Calculated properties

formula  space group  method  result
AcInTeSe  I-4m2  optB86b-vdW  calculated band gap 0.41 eV
Nb6C (niobium carbide)  P-1  r²SCAN  density 8.24 g/cm³; energy above competing phases 33 meV/atom; cohesive energy 6.82 eV/atom; states at Fermi level 0.91 per eV per atom